Simulation summary

| Compound | System | Method | Remark | Result |
|---|---|---|---|---|
| the reaction MoO2Cl2* + Si* → MoO2Cl* + SiCl* on Mo(110) precovered with 16.9 Si per nm² | 1.12 nm² cell | harmonic transition-state theory on r2SCAN+rVV10//rev-vdW-DF2 | the same calculation in rev-vdW-DF2 missed its lab check on clean surfaces' barriers; the surface itself rearranges; the layer rearranges into a higher form than its reference, and a lower one may exist; a ligand has nearly left the adsorbed molecule | log10 of the forward rate constant in s⁻¹ at 200 °C, per site at unit coverages 4.0; log10 of the forward rate constant in s⁻¹ at 300 °C, per site at unit coverages 5.5; log10 of the forward rate constant in s⁻¹ at 400 °C, per site at unit coverages 6.5 |
| dissociation of adsorbed cyclo[C(CH2CH3)CH2CH2CH2CH2CH2] into cyclo[C(CH2CH3)CH2CH2CH2CH2CH]* and H* on Ru(0001) | - | harmonic transition-state theory on RPBE//rev-vdW-DF2 | - | base-10 logarithm of the forward reaction rate constant in s⁻¹ at 200 °C 8.5; base-10 logarithm of the forward reaction rate constant in s⁻¹ at 300 °C 9.3; base-10 logarithm of the forward reaction rate constant in s⁻¹ at 400 °C 9.8; lg(k_rev/s⁻¹) at 300 °C, site-normalised, unit coverages 3.6 |